DFT results

* CoNi2Al3 (space group P4/mmm), +2% biaxial strain in the (001) plane: CHGNet 0.3.0 (machine-learned potential) strain energy Es 3.645 meV per atom, average of the two in-plane principal stresses (tension taken as positive) 2.418 GPa
* barium manganese oxide (BaMnO₃) (space group No. 186), +1.5% biaxial strain in the (0001) plane: MACE-MPA-0 (machine-learned potential) strain energy Es 3.607 meV per atom, average of the two in-plane principal stresses (tension taken as positive) 2.534 GPa
* magnesium zinc tin oxide (MgZnSnO₄) (space group No. 74), +2.4% biaxial strain in the (001) plane, other dimensions held: rigid-ion Morse (force field) strain energy Es 12.07 meV per atom, average of the two in-plane principal stresses (tension taken as positive) 6.654 GPa
* hunchunite (PbAu₂), -2% biaxial strain in the (001) plane: DFT (PBEsol) (remark: doubtful) strain energy Es 5.991 meV per atom
* BeGeS₃ (space group No. 160), -2.4% biaxial strain in the (0001) plane: DFT-LDA strain energy Es 16.96 meV per atom, average of the two in-plane principal stresses (tension taken as positive) -6.476 GPa
* Ga₆TeSe₂S₃, two-dimensional (2D) nanosheet, -0.8% uniaxial strain along a shortest lattice vector: PET-OMat-S (machine-learned potential) strain energy Es 0.346 meV per atom, uniaxial stress as force per unit width (positive for tension) -0.463 N/m
* Zn₅CdS₅Se (space group No. 156), +0.8% biaxial strain in the (10-10) plane: DFT (PBE) strain energy Es 0.881 meV per atom, average of the two in-plane principal stresses (tension taken as positive) 0.908 GPa
* gallium aluminum antimonide (Ga₃AlSb₄) (space group No. 25), +0.75% uniaxial strain along [010]: PET-MAD-S 1.6+D3(BJ) (machine-learned potential) strain energy Es 0.364 meV per atom, uniaxial stress (tension positive) 0.546 GPa
* magnesium zinc oxide (MgZnO₂) (space group No. 156), +1.2% uniaxial strain along [0001]: rigid-ion Morse (force field) strain energy Es 0.407 meV per atom, uniaxial stress (tension positive) 0.961 GPa
* W-Mo compound W₅Mo₂ (space group No. 69), +1.5% biaxial strain in the (001) plane: PET-OMat-S (machine-learned potential) strain energy Es 10.63 meV per atom, average of the two in-plane principal stresses (tension taken as positive) 6.831 GPa
* L10 IrMn (space group P4/mmm), +2.4% biaxial strain in the (110) plane, other dimensions held: SevenNet-l3i5 (machine-learned potential) strain energy Es 20.51 meV per atom, average of the two in-plane principal stresses (tension taken as positive) 9.267 GPa
* hafnium carbide (Hf₈C₅) (space group No. 166), +2% biaxial strain in the (0001) plane, other dimensions held: SevenNet-0 (machine-learned potential) strain energy Es 15.26 meV per atom, average of the two in-plane principal stresses (tension taken as positive) 7.617 GPa
* cubic TiSrO₃ (space group No. 221), -0.8% uniaxial strain along [111]: PET-OMAD-S (machine-learned potential) strain energy Es 0.648 meV per atom, uniaxial stress (tension positive) -2.216 GPa
* indium aluminum phosphide (In₃Al₂P₅) (space group No. 160), +2.4% uniaxial strain along [0001]: MACE-MPA-0 (machine-learned potential) strain energy Es 5.057 meV per atom, uniaxial stress (tension positive) 2.797 GPa
* Al₃P₂As (space group No. 156), +1% uniaxial strain along [0001]: GFN1-xTB (tight binding) strain energy Es 0.759 meV per atom, uniaxial stress (tension positive) 1.127 GPa
* osbornite (TiN), +0.8% uniaxial strain along [111]: MEAM (force field) strain energy Es 0.735 meV per atom, uniaxial stress (tension positive) 3.108 GPa